| Crystal | Symmetry | Case | Theory | Remark | Result |
|---|---|---|---|---|---|
| anatase TiO2 | #141 | Ti-site Cu (Cu(Ti)), charge q = +1, electron spin 2, symmetry ≈ Cs | PBEsol on HSE06 geometries | a lower, rearranged state exists | net spin magnetization summed over all Cu sites 0.94 electrons; net spin magnetization summed over all O sites 3.09 electrons; net spin magnetization summed over all Ti sites -0.03 electrons |
| wurtzite ZnO | #186 | Cu–vacancy defect pair (Cu(Zn)–V(Zn)), defect charge 0, electron spin 3/2, point symmetry ~C1 | PBEsol on HSE06 geometries | another electronic state than HSE06's; sensitive to the k-mesh | net spin magnetization summed over all Cu sites 0.80 electrons; net spin magnetization summed over all O sites 1.94 electrons; net spin magnetization summed over all Zn sites 0.26 electrons |
| monoclinic HfO2 | - | Cu interstitial defect (Cu(i)), defect charge 0, electron spin 1/2, point symmetry ~C1 | PBEsol on HSE06 geometries | this charge is never the stable one | net spin magnetization summed over all Cu sites 0.25 electrons; net spin magnetization summed over all Hf sites 0.37 electrons; net spin magnetization summed over all O sites 0.37 electrons |
| c-Si | - | Zn–Cu defect pair (Zn(Si)–Cu(i)), charge q = +1, electron spin 1, symmetry ≈ C_3v | DD-PBE0 on HSE06 geometries | the ground state is unsure; probably depends on the cell's size | net spin magnetization summed over all Cu sites 0.09 electrons; net spin magnetization summed over all Si sites 1.75 electrons; net spin magnetization summed over all Zn sites 0.15 electrons |
| zincblende SiGe | - | Cu interstitial defect (Cu(i)), quasi-T_d defect in the ordered alloy, charge q = 0, spin state S = 1/2 | DD-PBE0 on HSE06 geometries | probably depends on the cell's size | net spin magnetization summed over all Cu sites 0.12 electrons; net spin magnetization summed over all Ge sites 0.31 electrons; net spin magnetization summed over all Si sites 0.56 electrons |
| Hf1 O4 Zr1 | #7 | Hf-site Cu (Cu(Hf)), polar orthorhombic polymorph, (001) planes occupied alternately by hafnium and zirconium, defect with net charge -2, electron spin 1/2 and symmetry close to C1 | PBEsol on HSE06 geometries | - | net spin magnetization summed over all Cu sites 0.61 electrons; net spin magnetization summed over all Hf sites 0.01 electrons; net spin magnetization summed over all O sites 0.38 electrons; net spin magnetization summed over all Zr sites 0.01 electrons |
| alpha-quartz SiO2 | - | N–Cu defect pair (N(O)–Cu(i)), defect charge +1, electron spin 1/2, point symmetry ~C1 | r2SCAN on HSE06 geometries | - | net spin magnetization summed over all Cu sites 0.56 electrons; net spin magnetization summed over all N sites 0.27 electrons; net spin magnetization summed over all O sites 0.16 electrons; net spin magnetization summed over all Si sites 0.01 electrons |
| monoclinic ZrO2 | #14 | Zr-site Cu (Cu(Zr)), defect charge +2, electron spin 3/2, point symmetry ~C1 | DD-PBE0 on HSE06 geometries | a lower, rearranged state exists; the ground state is unsure | net spin magnetization summed over all Cu sites 0.01 electrons; net spin magnetization summed over all O sites 3.09 electrons; net spin magnetization summed over all Zr sites -0.10 electrons |